Relaxed structures from a DFT study of the reaction Ta(CH3)3Cl2* → Ta(CH2)(CH3)2Cl2* + H* on Al-terminated Al3Ta(110) precovered with 5.0 C2H5 per nm²

They can include metastable forms and reference structures, such as a clean host or a free molecule. Learned potentials proposed many of the starting structures, and made any amorphous part.

A slab (Al66C14H35Ta18), relaxed in rev-vdW-DF2 with the first 48 atoms held:
133
Lattice="10.8783 0 0 -2.7196 12.8247 0 0 0 27.5" pbc="T T F"
Al 1.36 2.138 6
Al 4.079 2.138 6
Al 6.799 2.138 6
Al 9.518 2.138 6
Al -1.36 6.412 6
Al 1.36 6.412 6
Al 4.079 6.412 6
Al 6.799 6.412 6
Al -1.36 10.687 6
Al 1.36 10.687 6
Al 4.079 10.687 6
Al 6.799 10.687 6
Al 0 0 7.36
Ta 2.72 0 7.36
Al 5.439 0 7.36
Ta 8.159 0 7.36
Ta 0 4.275 7.36
Al 2.72 4.275 7.36
Ta 5.439 4.275 7.36
Al 8.159 4.275 7.36
Al 0 8.55 7.36
Ta 2.72 8.55 7.36
Al 5.439 8.55 7.36
Ta 8.159 8.55 7.36
Al 1.36 2.138 8.72
Al 4.079 2.138 8.72
Al 6.799 2.138 8.72
Al 9.518 2.138 8.72
Al -1.36 6.412 8.72
Al 1.36 6.412 8.72
Al 4.079 6.412 8.72
Al 6.799 6.412 8.72
Al -1.36 10.687 8.72
Al 1.36 10.687 8.72
Al 4.079 10.687 8.72
Al 6.799 10.687 8.72
Ta 0 0 10.079
Al 2.72 0 10.079
Ta 5.439 0 10.079
Al 8.159 0 10.079
Al 0 4.275 10.079
Ta 2.72 4.275 10.079
Al 5.439 4.275 10.079
Ta 8.159 4.275 10.079
Ta 0 8.55 10.079
Al 2.72 8.55 10.079
Ta 5.439 8.55 10.079
Al 8.159 8.55 10.079
Al 4.084 2.145 11.337
Al 9.51 6.406 11.343
Al -1.354 10.694 11.406
Al 1.369 10.683 11.384
Al 6.806 10.69 11.388
Al 6.787 2.119 11.478
Al 9.515 2.135 11.457
Al 1.379 2.158 11.476
Al 1.342 6.421 11.469
Al 4.069 6.427 11.47
Al 6.799 6.397 11.47
Al 4.092 10.677 11.489
Ta 2.749 0.002 12.744
Ta -0.03 4.281 12.713
Ta 5.404 4.265 12.733
Ta 2.694 8.568 12.732
Ta 5.472 12.803 12.728
Ta 8.172 8.552 12.758
Al 0.03 0.112 13.028
Al 8.125 4.167 13.022
Al 2.683 4.379 13.019
Al 0.004 8.513 12.99
Al 5.423 8.526 13.014
Al 2.76 12.777 12.966
Al 4.084 2.167 13.908
Al 9.505 6.374 13.915
Al 1.345 10.648 13.994
Al -1.351 10.704 14.033
Al 6.824 10.723 13.993
Al 6.77 2.041 14.321
Al 9.524 2.132 14.265
Al 1.386 2.238 14.321
Al 6.811 6.322 14.265
Al 1.301 6.427 14.284
Al 4.072 6.464 14.319
Al 4.09 10.708 14.349
H 3.377 2.362 15.993
H 5.358 1.022 16.208
C 2.312 2.061 16.161
C 7.191 6.265 16.248
C 4.145 7.153 16.241
H 3.28 7.835 16.21
H 5.017 7.827 16.246
H 2.381 0.964 16.292
C 6.242 1.684 16.252
C 9.607 2.106 16.297
H 8.809 4.788 16.346
C 1.05 6.244 16.283
H 9.352 6.485 16.321
H 0.281 5.462 16.39
C 3.982 10.833 16.365
H 6.457 12.8 16.539
H 0.022 0.355 16.572
H -0.516 2.846 16.601
H 5.216 3.577 16.648
H 7.002 7.288 16.617
H 7.036 1.063 16.698
H 8.649 2.483 16.685
H 6.418 5.613 16.672
H 1.972 5.789 16.666
C 8.565 5.803 16.697
H -0.107 8.088 16.652
H 1.934 10.102 16.659
H 4.586 11.707 16.658
H 2.077 11.871 16.686
H 4.506 9.946 16.761
C 9.908 0.726 16.881
C 2.584 10.936 16.978
C 5.936 2.896 17.131
C 0.697 7.483 17.107
H 1.565 8.148 17.216
H 6.84 3.49 17.335
H 1.68 3.81 17.339
H 3.903 5.236 17.345
C 1.898 2.741 17.471
C 4.119 6.301 17.523
H 8.685 5.809 17.796
H 1.005 2.269 17.9
H 9.885 0.725 17.985
H 5.512 2.604 18.108
H 5.082 6.341 18.052
H 0.365 7.219 18.126
H 2.601 10.915 18.082
H 2.7 2.66 18.224
H 3.356 6.667 18.228
